Simulation summary

Ti4VC5 in I4/m, dilute Cu dopant | r2SCAN | Cu solution energy E_sol: 2.81 eV | solution enthalpy ΔH_sol of Cu at the solid solubility limit: 2.81 eV | misfit volume of Cu: 9.5 Å3 | ΔH_sol(saturation) − ΔH_sol(elemental reference): 0.00 eV
BeZnGaAlSbAsTe2 in R3m | r2SCAN+rVV10 | density: 5.09 g cm⁻³ | decomposition energy (negative if stable): 50 meV/atom | cohesive energy Ec: 3.30 eV atom⁻¹
Mg2Co3Ni9P7 in P-6, (10-11) surface plane | RPBE | adsorption energy of atomic carbon at the GGA-RPBE level: 2.65 eV
calcium peroxide in Pnnm | r2SCAN+rVV10 | volume per atom: 12.0 Å³ per atom